underdense amorphous InGaZnO<sub>4</sub> of density 5.53 g/cm³, interstitial H (charge 0; with a neutral H atom or a hole on O) by LAK on r²SCAN geometries (remark: not checked against measurements; a learned potential made the glass; such forms are almost never the stable ones; most sites ionize in HSE06) -> square root of the second central moment of the full In, Ga and H EPR hyperfine pattern (mean over 10 sites) 17.7 mT, smallest overall electron spin resonance rms line width due to In, Ga and H hyperfine structure among 10 sites 10.2 mT, maximum standard deviation of the full EPR spectrum due to In, Ga and H hyperfine coupling among 10 sites 33.7 mT, standard deviation (1σ) across 10 sites of the overall rms ESR linewidth from In, Ga and H hyperfine coupling 7.2 mT
amorphous In-Ga-Zn oxide (In:Ga:Zn = 2:3:1), O vacancy (charge +1; the missing O was bonded to 1 In and 2 Ga; nearest metals Ga at 1.8 Å, In at 2.3 Å, Ga at 2.6 Å, Ga at 3.4 Å and Ga at 3.8 Å) by HSE06 on r²SCAN geometries (remark: not checked against measurements; a learned potential made the glass; this form is never the stable one in HSE06) -> standard deviation of the full EPR spectrum due to In, Ga and H hyperfine splittings 108.8 mT, overall ESR hyperfine broadening from In, Ga and H nuclei (standard deviation σ, single dominant nucleus excluded) 41.0 mT, effective fraction of the ~170-atom cell over which the spin is delocalised (participation ratio) 0.027
amorphous In-Zn mixed oxide with a molar In-to-Zn ratio of 1:3, interstitial H (charge 0; as H on metal; nearest metals Zn at 1.7 Å, Zn at 1.8 Å, Zn at 2.5 Å, Zn at 2.8 Å and Zn at 2.8 Å) by r²SCAN (remark: not checked against measurements; a learned potential made the glass; the structure isn't a minimum in HSE06; this form is never the stable one in HSE06) -> standard deviation of the full EPR spectrum due to In, Ga and H hyperfine splittings 12.8 mT, overall ESR hyperfine broadening from In, Ga and H nuclei (standard deviation σ, single dominant nucleus excluded) 3.9 mT, effective fraction of the ~150-atom cell over which the spin is delocalised (participation ratio) 0.075
a-InGaZnO (In:Ga:Zn = 3:1:1), O vacancy (charge +1; the missing O was bonded to 2 In and 1 Zn; nearest metals In at 1.5 Å, In at 2.5 Å, Zn at 2.7 Å, Ga at 3.2 Å and In at 3.5 Å) by HSE06 on r²SCAN geometries (remark: not checked against measurements; a learned potential made the glass; this form is never the stable one in HSE06) -> standard deviation of the full EPR spectrum due to In, Ga and H hyperfine splittings 682.1 mT, overall ESR hyperfine broadening from In, Ga and H nuclei (standard deviation σ, single dominant nucleus excluded) 13.6 mT, effective fraction of the ~170-atom cell over which the spin is delocalised (participation ratio) 0.022
a-InGaZnO (In:Ga:Zn = 1:3:6), O vacancy (charge +1; the missing O was bonded to 2 Ga and 2 Zn; nearest metals Ga at 1.8 Å, Zn at 1.9 Å, Ga at 2.4 Å, Zn at 2.4 Å and Ga at 3.5 Å) by LAK on r²SCAN geometries (remark: not checked against measurements; a learned potential made the glass; this form is never the stable one in HSE06) -> standard deviation of the full EPR spectrum due to In, Ga and H hyperfine splittings 106.1 mT, overall ESR hyperfine broadening from In, Ga and H nuclei (standard deviation σ, single dominant nucleus excluded) 2.1 mT, effective fraction of the ~150-atom cell over which the spin is delocalised (participation ratio) 0.037
amorphous Ga-Zn mixed oxide with a molar Ga-to-Zn ratio of 5:1, O vacancy holding one H (charge 0; as H on metal; the missing O was bonded to 3 Ga; nearest metals Ga at 1.7 Å, Ga at 2.2 Å, Ga at 2.3 Å, Zn at 3.2 Å and Ga at 3.5 Å) by LAK on r²SCAN geometries (remark: not checked against measurements; a learned potential made the glass; this form is never the stable one in HSE06) -> standard deviation of the full EPR spectrum due to In, Ga and H hyperfine splittings 117.1 mT, overall ESR hyperfine broadening from In, Ga and H nuclei (standard deviation σ, single dominant nucleus excluded) 34.3 mT, effective fraction of the ~170-atom cell over which the spin is delocalised (participation ratio) 0.037
a-InGaZnO (In:Ga:Zn = 4:1:1), interstitial H (charge 0; as H on metal; nearest metals Zn at 1.7 Å, In at 2.7 Å, In at 2.7 Å, In at 2.8 Å and In at 3.0 Å) by LAK on r²SCAN geometries (remark: not checked against measurements; a learned potential made the glass; this form is never the stable one in HSE06) -> standard deviation of the full EPR spectrum due to In, Ga and H hyperfine splittings 18.3 mT, overall ESR hyperfine broadening from In, Ga and H nuclei (standard deviation σ, single dominant nucleus excluded) 10.7 mT, effective fraction of the ~170-atom cell over which the spin is delocalised (participation ratio) 0.027
amorphous Ga2O3, O vacancy holding one H (charge 0; as H on metal; the missing O was bonded to 3 Ga; nearest metals Ga at 1.8 Å, Ga at 2.2 Å, Ga at 2.2 Å, Ga at 3.0 Å and Ga at 3.2 Å) by r²SCAN (remark: not checked against measurements; a learned potential made the glass; this form is never the stable one in HSE06) -> standard deviation of the full EPR spectrum due to In, Ga and H hyperfine splittings 168.3 mT, overall ESR hyperfine broadening from In, Ga and H nuclei (standard deviation σ, single dominant nucleus excluded) 51.4 mT, effective fraction of the ~180-atom cell over which the spin is delocalised (participation ratio) 0.023
amorphous In-Zn mixed oxide with a molar In-to-Zn ratio of 1:1, interstitial H (charge 0; as H on metal; nearest metals Zn at 1.8 Å, Zn at 1.8 Å, In at 2.9 Å, In at 3.0 Å and Zn at 3.2 Å) by HSE06 on r²SCAN geometries (remark: not checked against measurements; a learned potential made the glass; the structure isn't a minimum in HSE06; this form is never the stable one in HSE06) -> standard deviation of the full EPR spectrum due to In, Ga and H hyperfine splittings 18.3 mT, overall ESR hyperfine broadening from In, Ga and H nuclei (standard deviation σ, single dominant nucleus excluded) 9.8 mT, effective fraction of the ~160-atom cell over which the spin is delocalised (participation ratio) 0.043
amorphous Ga-Zn mixed oxide with a molar Ga-to-Zn ratio of 2:1, O vacancy holding one H (charge 0; as H on metal; the missing O was bonded to 2 Ga and 1 Zn; nearest metals Zn at 1.6 Å, Ga at 1.9 Å, Ga at 2.2 Å, Zn at 3.3 Å and Zn at 3.6 Å) by r²SCAN (remark: not checked against measurements; a learned potential made the glass; this form is never the stable one in HSE06) -> standard deviation of the full EPR spectrum due to In, Ga and H hyperfine splittings 56.7 mT, overall ESR hyperfine broadening from In, Ga and H nuclei (standard deviation σ, single dominant nucleus excluded) 14.2 mT, effective fraction of the ~170-atom cell over which the spin is delocalised (participation ratio) 0.046
a-InGaZnO (In:Ga:Zn = 1:3:2), O vacancy (charge +1) by LAK on r²SCAN geometries (remark: not checked against measurements; a learned potential made the glass; such forms are almost never the stable ones; some sites may ionize in a larger cell) -> square root of the second central moment of the full In, Ga and H EPR hyperfine pattern (mean over 35 sites) 148.6 mT, smallest overall electron spin resonance rms line width due to In, Ga and H hyperfine structure among 35 sites 33.5 mT, maximum standard deviation of the full EPR spectrum due to In, Ga and H hyperfine coupling among 35 sites 486.4 mT, standard deviation (1σ) across 35 sites of the overall rms ESR linewidth from In, Ga and H hyperfine coupling 135.5 mT
a-InGaZnO (In:Ga:Zn = 5:1:6), interstitial H (charge 0; as H on metal; nearest metals Zn at 1.6 Å, Zn at 1.8 Å, Zn at 2.4 Å, Zn at 3.2 Å and Zn at 3.3 Å) by r²SCAN (remark: not checked against measurements; a learned potential made the glass; the structure isn't a minimum in HSE06; this form is never the stable one in HSE06) -> standard deviation of the full EPR spectrum due to In, Ga and H hyperfine splittings 8.2 mT, overall ESR hyperfine broadening from In, Ga and H nuclei (standard deviation σ, single dominant nucleus excluded) 6.0 mT, effective fraction of the ~160-atom cell over which the spin is delocalised (participation ratio) 0.056
amorphous Ga-Zn mixed oxide with a molar Ga-to-Zn ratio of 1:5, O vacancy (charge +1; the missing O was bonded to 5 Zn; nearest metals Zn at 2.2 Å, Zn at 2.2 Å, Zn at 2.3 Å, Zn at 2.4 Å and Zn at 2.7 Å) by r²SCAN (remark: not checked against measurements; a learned potential made the glass; it may ionize in a larger cell; this form is never the stable one in HSE06) -> standard deviation of the full EPR spectrum due to In, Ga and H hyperfine splittings 2.5 mT, overall ESR hyperfine broadening from In, Ga and H nuclei (standard deviation σ, single dominant nucleus excluded) 1.5 mT, effective fraction of the ~150-atom cell over which the spin is delocalised (participation ratio) 0.092
a-InGaZnO (In:Ga:Zn = 1:1:4), O vacancy (charge +1; the missing O was bonded to 4 Zn; nearest metals Zn at 1.9 Å, Zn at 2.1 Å, Zn at 2.3 Å, Zn at 3.1 Å and In at 3.5 Å) by HSE06 on r²SCAN geometries (remark: not checked against measurements; a learned potential made the glass; this form is never the stable one in HSE06) -> standard deviation of the full EPR spectrum due to In, Ga and H hyperfine splittings 5.9 mT, overall ESR hyperfine broadening from In, Ga and H nuclei (standard deviation σ, single dominant nucleus excluded) 1.8 mT, effective fraction of the ~160-atom cell over which the spin is delocalised (participation ratio) 0.054
a-InGaZnO (In:Ga:Zn = 1:1:2), O vacancy (charge +1; the missing O was bonded to 1 In, 1 Ga and 2 Zn; nearest metals Ga at 1.9 Å, Zn at 1.9 Å, In at 2.1 Å, Zn at 2.4 Å and In at 3.3 Å) by LAK on r²SCAN geometries (remark: not checked against measurements; a learned potential made the glass; it may ionize in a larger cell; this form is never the stable one in HSE06) -> standard deviation of the full EPR spectrum due to In, Ga and H hyperfine splittings 44.0 mT, overall ESR hyperfine broadening from In, Ga and H nuclei (standard deviation σ, single dominant nucleus excluded) 14.6 mT, effective fraction of the ~160-atom cell over which the spin is delocalised (participation ratio) 0.064
amorphous In-Ga mixed oxide with a molar In-to-Ga ratio of 1:1, O vacancy (charge +1; the missing O was bonded to 2 In and 1 Ga; nearest metals In at 2.0 Å, In at 3.0 Å, Ga at 3.1 Å, Ga at 3.2 Å and Ga at 3.3 Å) by LAK on r²SCAN geometries (remark: not checked against measurements; a learned potential made the glass; this form is never the stable one in HSE06) -> standard deviation of the full EPR spectrum due to In, Ga and H hyperfine splittings 774.8 mT, overall ESR hyperfine broadening from In, Ga and H nuclei (standard deviation σ, single dominant nucleus excluded) 16.2 mT, effective fraction of the ~180-atom cell over which the spin is delocalised (participation ratio) 0.020
amorphous Ga-Zn mixed oxide with a molar Ga-to-Zn ratio of 1:1, interstitial H (charge 0; as H on metal; nearest metals Zn at 1.7 Å, Zn at 1.9 Å, Ga at 3.1 Å, Zn at 3.4 Å and Ga at 3.6 Å) by HSE06 on r²SCAN geometries (remark: not checked against measurements; a learned potential made the glass; the structure isn't a minimum in HSE06; this form is never the stable one in HSE06) -> standard deviation of the full EPR spectrum due to In, Ga and H hyperfine splittings 14.6 mT, overall ESR hyperfine broadening from In, Ga and H nuclei (standard deviation σ, single dominant nucleus excluded) 2.0 mT, effective fraction of the ~160-atom cell over which the spin is delocalised (participation ratio) 0.037
a-InGaZnO (In:Ga:Zn = 3:1:2), O vacancy (charge +1; the missing O was bonded to 2 In and 1 Ga; nearest metals Ga at 1.7 Å, In at 2.2 Å, In at 2.4 Å, Ga at 3.2 Å and Zn at 3.4 Å) by r²SCAN (remark: not checked against measurements; a learned potential made the glass; it may ionize in a larger cell; this form is never the stable one in HSE06) -> standard deviation of the full EPR spectrum due to In, Ga and H hyperfine splittings 101.7 mT, overall ESR hyperfine broadening from In, Ga and H nuclei (standard deviation σ, single dominant nucleus excluded) 50.0 mT, effective fraction of the ~170-atom cell over which the spin is delocalised (participation ratio) 0.056
a-InGaZnO (In:Ga:Zn = 2:1:1), O vacancy (charge +1; the missing O was bonded to 2 In and 2 Zn; nearest metals Zn at 2.2 Å, In at 2.2 Å, In at 2.3 Å, Zn at 2.5 Å and Zn at 3.5 Å) by HSE06 on r²SCAN geometries (remark: not checked against measurements; a learned potential made the glass; it may ionize in a larger cell; this form is never the stable one in HSE06) -> standard deviation of the full EPR spectrum due to In, Ga and H hyperfine splittings 175.4 mT, overall ESR hyperfine broadening from In, Ga and H nuclei (standard deviation σ, single dominant nucleus excluded) 99.3 mT, effective fraction of the ~170-atom cell over which the spin is delocalised (participation ratio) 0.105
amorphous In-Ga mixed oxide with a molar In-to-Ga ratio of 3:1, O vacancy (charge +1; the missing O was bonded to 2 In and 1 Ga; nearest metals Ga at 2.0 Å, In at 2.3 Å, In at 2.4 Å, Ga at 2.9 Å and In at 3.5 Å) by LAK on r²SCAN geometries (remark: not checked against measurements; a learned potential made the glass; it may ionize in a larger cell; this form is never the stable one in HSE06) -> standard deviation of the full EPR spectrum due to In, Ga and H hyperfine splittings 77.5 mT, overall ESR hyperfine broadening from In, Ga and H nuclei (standard deviation σ, single dominant nucleus excluded) 59.2 mT, effective fraction of the ~180-atom cell over which the spin is delocalised (participation ratio) 0.087
a-InGaZnO (In:Ga:Zn = 4:2:3), O vacancy (charge +1; the missing O was bonded to 3 In; nearest metals In at 2.1 Å, In at 2.1 Å, In at 2.5 Å, Zn at 2.9 Å and In at 3.3 Å) by LAK on r²SCAN geometries (remark: not checked against measurements; a learned potential made the glass; it may ionize in a larger cell; this form is never the stable one in HSE06) -> standard deviation of the full EPR spectrum due to In, Ga and H hyperfine splittings 216.6 mT, overall ESR hyperfine broadening from In, Ga and H nuclei (standard deviation σ, single dominant nucleus excluded) 103.7 mT, effective fraction of the ~170-atom cell over which the spin is delocalised (participation ratio) 0.073
amorphous Ga-Zn oxide (Ga:Zn = 1:2), O vacancy (charge +1; the missing O was bonded to 4 Zn; nearest metals Zn at 1.8 Å, Zn at 2.0 Å, Zn at 2.1 Å, Ga at 2.9 Å and Zn at 3.0 Å) by r²SCAN (remark: not checked against measurements; a learned potential made the glass; this form is never the stable one in HSE06) -> standard deviation of the full EPR spectrum due to In, Ga and H hyperfine splittings 1.1 mT, overall ESR hyperfine broadening from In, Ga and H nuclei (standard deviation σ, single dominant nucleus excluded) 0.9 mT, effective fraction of the ~160-atom cell over which the spin is delocalised (participation ratio) 0.076
amorphous In-Zn oxide (In:Zn = 1:5), O vacancy (charge +1; the missing O was bonded to 1 In and 3 Zn; nearest metals Zn at 1.3 Å, Zn at 1.7 Å, Zn at 2.3 Å, In at 2.6 Å and Zn at 3.3 Å) by LAK on r²SCAN geometries (remark: not checked against measurements; a learned potential made the glass; it may ionize in a larger cell; this form is never the stable one in HSE06) -> standard deviation of the full EPR spectrum due to In, Ga and H hyperfine splittings 8.7 mT, overall ESR hyperfine broadening from In, Ga and H nuclei (standard deviation σ, single dominant nucleus excluded) 2.9 mT, effective fraction of the ~150-atom cell over which the spin is delocalised (participation ratio) 0.073
a-InGaZnO (In:Ga:Zn = 1:2:1), O vacancy holding one H (charge 0; as H on metal; the missing O was bonded to 1 In and 2 Ga; nearest metals Ga at 1.9 Å, Ga at 1.9 Å, Zn at 3.0 Å, Ga at 3.1 Å and Ga at 3.2 Å) by r²SCAN (remark: not checked against measurements; a learned potential made the glass; this form is never the stable one in HSE06) -> standard deviation of the full EPR spectrum due to In, Ga and H hyperfine splittings 538.9 mT, overall ESR hyperfine broadening from In, Ga and H nuclei (standard deviation σ, single dominant nucleus excluded) 45.7 mT, effective fraction of the ~170-atom cell over which the spin is delocalised (participation ratio) 0.039